First-principles data

Ru substituting for Al at the coincidence interface of RuAl(110) with Si-terminated 3C-SiC(111), most stable site, one antisite atom per 1.64 nm², matched at 13:20 surface cells, rotated by 16.1°, SiC strained by 0.8% and -1.3% by DFT-r2SCAN (remark: an idealized interface, with no sites tried inside the SiC; the host has moments that may be an artifact) -> r_min(Ru-Si), measured from the antisite atom 2.39 angstrom, nearest-neighbour Ru-Ru distance of the antisite atom 2.49 angstrom, r_min(Ru-Al), measured from the antisite atom 2.89 angstrom, Bader charge on the Ru antisite atom -0.43 e, Hirshfeld-partitioned magnetic moment of the antisite Ru 0.01 Bohr magnetons, V_Voronoi of the Ru antisite atom 13.6 Å3